DFT results

MgHF (Cmmm) was studied in DFT-HSE06, where its ΔE vs. Pmn21 order equals 4.735 meV atom⁻¹. Pb3SnS4 (Pmma) was studied in DFT-HSE06 (remark: doubtful: it includes the strain energy of another functional's geometry), where its ΔE vs. Pmn21 order equals 2.323 meV atom⁻¹.